crystal & system & theory & remark & lowest-formation-energy charge state with the Fermi level at the valence band edge of 4H-SiC [e] & most stable charge state when E_F lies at the CBM of 4H-SiC [e] \\
\hline
Si vacancy near the interface of SiO2 on 4H-SiC(11-20) & 4H-SiC region, 3.8 Å from interface no. 2, 4 C in the site's first coordination shell & HSE06 & one site in one model; shallow levels aren't counted; the defect moves or rebonds away from this site & 2 & -3 \\